Simulation summary

Task: estimate the B2GP-PLYP-D3(BJ)//ωB97X-D3(BJ) result for the gas-phase dissociative ionization e⁻ + EtCp → C7H8 (SMILES CCC1=CC=C[C]1) + H⁺ + 2 e⁻ (parent molecule: ethylcyclopentadienyl radical) (remark: not checked against measurements).
Answer: thermodynamic threshold energy at 0 K 18.40 eV